A Ga atom (bonded to 4 O at 1.81 to 1.87 Å) (the 3rd highest in coupling of 3 such) in amorphous In-Ga-Zn oxide (In:Ga:Zn = 2:3:1) (defect-free, quenched sample 7) was studied in LAK on r2SCAN geometries (remark: such values missed their lab check; a learned potential made the glass; the sign means little, as η is near 1), where its C_Q(⁷¹Ga) equals -10.8 MHz.
A Ga atom (bonded to 4 O; 3.60 Å from the defect) at an O vacancy (charge 0; the missing O was bonded to 3 Ga; nearest metals Ga at 1.4 Å, Ga at 1.6 Å, Ga at 2.3 Å, Ga at 3.1 Å and Ga at 3.6 Å) in Ga2O3 in the amorphous phase was studied in HSE06 on r2SCAN geometries (remark: such values missed their lab check; a learned potential made the glass; the sign means little, as η is near 1), where its C_Q(⁷¹Ga) equals 18.2 MHz.
Within r²SCAN, a Ga atom (bonded to 5 O; 2.38 Å from the defect) at interstitial H (charge +1; as a hydroxyl; nearest metals Ga at 2.4 Å, Ga at 2.5 Å, Zn at 2.5 Å, Ga at 2.6 Å and Ga at 3.4 Å) in amorphous gallium-zinc oxide (2:1 Ga:Zn) (remark: such values missed their lab check; a learned potential made the glass; includes a lasting rearrangement of the glass) is found to have a C_Q(⁷¹Ga) of 11.7 MHz and an electric field gradient asymmetry parameter of 0.85.
A Ga atom (bonded to 4 O; 3.31 Å from the defect) at an O vacancy (charge +2; the missing O was bonded to 2 Ga and 1 Zn; nearest metals Zn at 1.5 Å, Ga at 2.1 Å, Ga at 2.9 Å, Zn at 3.1 Å and Ga at 3.3 Å) in amorphous gallium-zinc oxide (1:1 Ga:Zn) was studied in LAK on r2SCAN geometries (remark: such values missed their lab check; a learned potential made the glass; includes a lasting rearrangement of the glass; the sign means little, as η is near 1), where its C_Q(⁷¹Ga) equals 12.3 MHz.